DFT results

Within rev-vdW-DF2, SiH₂CH₃ adsorbed on the Co/Si-terminated (100) surface of CoSi precovered with 1.3 iPr-amd per nm² (1.56 nm² cell, iPr-amd: N,N'-diisopropylacetamidinate) (remark: this method missed its lab check on clean surfaces) is found to have a formation energy (against CH4(g), SiH4(g) and H2(g)) of -1.09 eV.

oxygen vacancy (V_O) in amorphous indium tantalum oxide with In:Ta = 5:1 (mean over sites, Fermi level at the conduction band minimum, against ½O2) was studied in HSE06 (relaxed in HSE06) (remark: a learned potential made the glass; not checked against measurements; single trapped electrons weren't searched, and may be lower in hybrids; some of its traps are shallow in r2SCAN, and may ionise in a larger cell; at some sites another trap is over 1 eV lower), where its formation energy (charge 0) equals 3.35 eV.